1. YZrCo4 (F-43m, #216): DFT-r2SCAN colour CIELAB (L*) 82, colour CIELAB (a*) -1, colour CIELAB (b*) -1, colour CIELAB (C*) 1